Simulation summary

As4HfLa2Sc in P2/m, no. 10; r2SCAN; electronic DOS at the Fermi energy 0.24 per eV per atom
BCNiSc in P4/nmm, no. 129; r2SCAN; EFG tensor eigenvalue Vzz for C -1.74 ×10²¹ V/m²; asymmetry parameter of the electric field gradient at C 0.00